Q: What does PBEsol+U give for an excess hole in strained MgO (ε = −2%, −2%)?
A: The self-trapping energy is 0.0757 eV, the hopping barrier is 0.321 eV and the optical depth is 1.63 eV.